Within HSE06 on r2SCAN geometries, a Ga atom (bonded to 4 O at 1.83 to 1.88 Å) in low-density amorphous InGaZnO₄ (5.24 g/cm³) (defect-free, melt-quenched sample 5) (remark: such values missed their lab check; a learned potential made the glass) is found to have a quadrupole coupling C_Q of ⁷¹Ga of -22.6 MHz.